DFT results

AgSrBa2 (100) [Pnma], 8.5 Å film / GGA-PBEsol / specific surface energy 0.4 J m-2
MgAs2O6 (11-20) [P-31m], 7.2 Å film / DFT-LDA (remark: doubtful: it includes the strain energy of another functional's geometry) / specific surface energy 1.7 J m-2
AcSCl [F-43m], (110) surface, 12.3 Å film / r2SCAN meta-GGA / specific surface energy 0.5 J m-2
BeP2 [P21/c], (100) surface, 7.9 Å film / r²SCAN+D3(BJ)-ATM / specific surface energy 0.9 J m-2